Calculated properties

Compound	Space group	System	Functional	Remark	Result
adsorbate-free (100) surface of Si0.5Ge0.5 with p(2×2)-ordered tilted dimers	-	C atom (in CO; bonded to O, and to Si of the surface) of reacted Mo(CO)6 (split into C5MoO5 (on Ge and Si) and CO (on Si)), 0.82 nm⁻² coverage	PBEsol ΔSCF on r2SCAN+rVV10 geometries	not checked against measurements; one random arrangement of the alloy; other products may be lower; less sure, as electrons probably drifted into a level that the hole pulls down	core-level C 1s binding-energy shift (relative to C bonded to O and Mo in gaseous hexacarbonylmolybdenum) -1.99 eV
Mo(NH2)3Cl + NH3 → Mo(NH2)4 + HCl (gas-phase protonolysis)	-	-	collision-limit rate theory on ωB97M-V//ωB97X-D3(BJ)	this method missed its lab check on rates; no saddle was found, and the real rate may be far lower; needs a change of spin, so may be far slower	log10 of an upper bound on the reaction probability per collision (100 °C, singlet path, high-pressure limit) -13.8; log10 of an upper bound on the reaction probability per collision (200 °C, singlet path, high-pressure limit) -11.3; log10 of an upper bound on the reaction probability per collision (300 °C, singlet path, high-pressure limit) -9.7; log10 of an upper bound on the reaction probability per collision (400 °C, singlet path, high-pressure limit) -8.5
amorphous phase of In-Ga-Zn-O with 1:4:1 cation stoichiometry	-	O atom (bonded to 3 Ga; 2.98 Å from the defect) at an O vacancy (charge 0; the missing O was bonded to 1 In and 3 Ga; nearest metals Ga at 1.5 Å, Ga at 2.0 Å, Ga at 2.4 Å, In at 2.5 Å and Ga at 3.2 Å)	LAK on r2SCAN geometries	such values missed their lab check; a learned potential made the glass	quadrupole coupling C_Q of ¹⁷O 4.90 MHz
amorphous phase of In-Ga-Zn-O with 1:3:6 cation stoichiometry	-	H atom (neighbours Ga at 1.68 Å (which has 3 O), Ga at 1.69 Å (3 O); nearest O at 2.66 and 2.79 Å) at an O vacancy holding one H (charge +1; as H on metal; the missing O was bonded to 2 Ga and 1 Zn; nearest metals Ga at 1.8 Å, Ga at 1.8 Å, Zn at 2.6 Å, Zn at 3.2 Å and Ga at 3.4 Å)	HSE06 on r2SCAN geometries	such values missed their lab check, which had only other elements; a learned potential made the glass	quadrupole coupling C_Q of ²H 0.080 MHz; field-gradient asymmetry η 0.33
bare SrO-terminated tetragonal SrTiO3(001) after adsorption of 9.9 HBr per nm²	-	1.21 nm² surface cell	r2SCAN+rVV10	a lower structure may exist; a rebuilt layer, which a real surface needn't reach; from a provisional projection	mean ICOHP of the intact back bonds to O before the modification (surface Sr bonded to 3 Br of the added atoms) -0.69 eV; mean ICOHP of the intact back bonds to O after the modification (surface Sr bonded to 3 Br of the added atoms) -0.65 eV
monoclinic HfO2	P21/c	tungsten on the hafnium site next to an oxygen monovacancy (WHf–VO), charge -2, spin 1, on the O site with 3 Hf at a mean 2.08 Å, about C1 symmetry, nucleus: O with 3 Hf at 2.05 to 2.12 Å, 3.31 Å from the atom with the most spin	HSE06	the ground state is unsure	isotropic ¹⁷O hyperfine coupling a -4.16 MHz; axial ¹⁷O hyperfine coupling b (A∥ = a + 2b) -1.46 MHz; quadrupole coupling eQVzz/h of ¹⁷O -0.56 MHz; field-gradient asymmetry η 0.68; net spin on the atom (in its Voronoi cell) 0.030 electrons; net s spin on the atom (in its PAW sphere) 0.001 electrons
HfSiO4	I41/amd	B on Si's site next to Ti on Hf's site, charge -1, C2v symmetry	PBEsol at r2SCAN's lattice	-	mean distance from B to 4 O neighbours (for the defect's B) 1.504 Å
non-crystalline LaAlO3	-	one He atom, at one cell's bottleneck, in a ring of 3 Al, 1 La and 4 O atoms, centred 2.04 Å from the nearest atom of the undisturbed glass, closest contact He to O 2.20 Å	rev-vdW-DF2 on r2SCAN+rVV10 geometries	not checked against measurements; a learned potential made the glass	barrier to permeation (highest point of the easiest path through the glass, relative to the free gas) 1.14 eV
amorphous Ga-Zn-O with Ga:Zn = 1:5	-	Zn atom (bonded to 4 O; 3.63 Å from the defect) at an O vacancy holding one H (charge +1; as H on metal; the missing O was bonded to 1 Ga and 2 Zn; nearest metals Ga at 1.8 Å, Zn at 1.9 Å, Zn at 2.4 Å, Zn at 3.3 Å and Zn at 3.6 Å)	r²SCAN	not checked against measurements; a learned potential made the glass; without the cell's charged background, about 0.2 eV higher per unit of positive charge; with the core hole its sign may differ	initial-state Zn 1s binding-energy shift (relative to its element's mean in the defect-free film) 0.13 eV; initial-state Zn 1s binding-energy shift (relative to the same atom without the defect) 0.15 eV
uncovered (111) face of iridium	-	band of the rock of CH3 bonded to Ir (2 modes per cell) at the reacting site after the step Pt(MeCp)Me3 → Pt(MeCp)Me2* + Me*, cell area 1.0 nm²	r2SCAN+rVV10	such values missed their lab check in r2SCAN+rVV10; other bonds also changed, which the equation doesn't show; the product may have lower forms	harmonic wavenumber (intensity-weighted mean) 764 cm-1; harmonic wavenumber with D in place of H 565 cm-1
AlH3Cl adsorbed on Al/Ru-terminated RuAl(110)	-	-	rev-vdW-DF2	this method missed its lab check	formation energy (against Al(s), HCl(g) and H2(g)) -3.58 eV
C	Fd-3m	zinc substitutional (ZnC), charge 0, spin 1, about C2v symmetry, nucleus: C with 4 C at 1.50 to 1.56 Å, 1.5 Å from the atom with the most spin, mean of 2 alike	r2SCAN on HSE06 geometries	-	net spin on the atom (in its Voronoi cell) 0.011 electrons
A-type La2O3	-	aluminum on the lanthanum site next to nitrogen on the oxygen site (AlLa–NO), charge -1, at a 4-fold site of O, C1 but nearly Cs symmetry, local vibrational mode: the 3rd highest of 4	PBEsol at r2SCAN's lattice	its lab check passed, but had no case like this	harmonic wavenumber 602 cm-1
amorphous Ga-Zn-O with Ga:Zn = 1:2	-	O atom (bonded to 1 Ga and 2 Zn; 3.50 Å from the defect) at an O vacancy (charge 0; the missing O was bonded to 1 Ga and 3 Zn; nearest metals Zn at 1.7 Å, Zn at 1.8 Å, Zn at 1.9 Å, Ga at 3.0 Å and Zn at 3.2 Å)	r²SCAN	not checked against measurements; a learned potential made the glass; includes a lasting rearrangement of the glass; with the core hole its sign may differ	initial-state O 1s binding-energy shift (relative to its element's mean in the defect-free film) -0.91 eV; initial-state O 1s binding-energy shift (relative to the same atom without the defect) -0.34 eV
vacant O site near the boundary between Al2SiO5 and GaN(0001)	-	GaN(000-1) N-face/amorphous Al2SiO5, interface 2, 3.3 Å into the Al2SiO5, site with 1 Al + 1 Si nearest neighbours	HSE06	one site in one model	net spin moment (charge state +2) 0.00 μB; shortest distance across the vacancy, Al-Al (charge state +2) 3.31 Å
wurtzite GaN	P63mc	beryllium on the gallium site next to a nitrogen monovacancy (BeGa–VN), minimum-energy configuration at every charge state	HSE06	its two charges lie on unlike sites or axes; not checked against measurements	transition level above valence band (+2/0) 1.02 eV; pressure coefficient of the transition level's height above the valence band (+2/0) -36 meV/GPa; pressure coefficient of the transition level's depth below the conduction band (+2/0) 74 meV/GPa
HF + Hf(OH)3(NHHf(OH)3) → Hf(OH)3(NH2) + HfF(OH)3 (in water)	-	solutes in molecular (undissociated) form, 1 M in pure water, implicit solvation only	r2SCAN-D4/SMD//B3LYP-D4	checked against only a few measurements; the continuum hydrates HF too weakly	Gibbs energy of reaction at 25 °C -119.6 kJ/mol
gas-phase dissociative ionization e⁻ + CrO2H(NMe2) → CrO2H + NMe2⁺ (rearranged) + 2 e⁻	-	-	CCSD(T)//ωB97X-D3(BJ)	not checked against measurements; some of this molecule's thresholds have a large triples correction	thermochemical threshold energy at 0 K 9.54 eV
zinc-blende CdTe	F-43m	tantalum on the cadmium site (TaCd), μ_tot(q = +3) = 0 μB, μ_tot(q = +2) = 1 μB	HSE06	such energies were too low in their lab check	vertical emission energy if radiative (electron capture at charge +3) 1.01 eV; vertical photoionization energy (hole release from charge +3) 0.50 eV
single In adatom at a close-packed step on the Ta(110) surface	-	-	transition-state theory on r2SCAN+rVV10 with PBEsol's prefactor	this method missed its lab check on barriers; the program warned about an electronic state; the slab's magnetism may be an artefact	rate per path of hopping on the terrace (25 °C) 8.5e+09 s⁻¹; rate per path of hopping on the terrace (100 °C) 2.4e+10 s⁻¹
interstitial O atom in the vicinity of the a-HfO2/a-InGa3Zn2O8 interface	-	on the amorphous HfO2 side of interface 2 at 0.1 Å, 1 In + 2 O neighbours in the +2 state and 2 Ga + 1 In + 1 Zn in the -2 state	r²SCAN	one site in one model; one charge is only metastable; the glass itself may hold the carrier; the defect moves or rebonds away from this site; the same calculation in HSE06 missed its lab check	transition level above valence band of amorphous InGa3Zn2O8 (0/-1) 1.81 eV
hydroxylated m-ZrO2(-111) at a bridging OH coverage of 4.5 nm⁻²	-	surface Zr atom (bonded to 6 O, and to P of the adsorbate; 1.6 Å below the adsorbate-free surface's top heavy atom) beside intact adsorbed PH3, 0.75 nm⁻² coverage	r2SCAN+rVV10	-	shortest bond length Zr-O 2.02 Å; longest bond length Zr-O 2.33 Å; bond length Zr-P (to the adsorbate) 2.95 Å
Mo at the (221)[1-10] Σ9 STGB of fcc Rh	-	on Rh sites, solute coverage 2.31 atoms/nm²	PBEsol + Landauer transport	the same calculation in r2SCAN missed its lab check on pure metals' clean boundaries; may not be converged	specific resistance added to the clean boundary's 0.096 fΩ m²; specific resistance 0.503 fΩ m²; mean electron reflection probability 53.0 %; Landauer conductance per area 1.054 ×10¹⁵ S/m²
Sn_3 on ML 1T-HfS2	-	most stable structure located, not reacted with the substrate	r2SCAN+rVV10	this method missed its lab check	binding energy per atom against isolated adatoms (positive if bound) 0.34 eV; energy to detach one atom as an isolated adatom 0.83 eV; binding energy per atom against free atoms (positive if bound) 2.32 eV